Calculated properties

1. monoclinic La₂Si₂O₇ (space group P2₁/m): vdW-DF-cx (remark: doubtful: it includes the strain energy of another functional's geometry) formation energy -3.27 eV/atom